Computed values

At the DFT-r2SCAN level, an O atom (neighbours Zn at 1.82 Å (which has 3 O), Ga at 1.88 Å (4 O), Zn at 1.90 Å (4 O); 2.99 Å from the defect) at an O vacancy (charge 0; the missing O was bonded to 2 Ga and 1 Zn; nearest metals Ga at 1.6 Å, Ga at 1.7 Å, Zn at 2.6 Å, Ga at 3.3 Å and Zn at 3.5 Å) in low-density a-InGaZnO₄ model with ρ = 5.24 g·cm⁻³ (remark: not checked against measurements; a learned potential made the glass; with the core hole its sign may differ) shows an O 1s binding energy shift in the initial-state approximation, relative to the O mean in the pristine film of 0.41 eV and an initial-state contribution to the O 1s binding energy shift, referenced to the same atom with no defect present of 0.43 eV.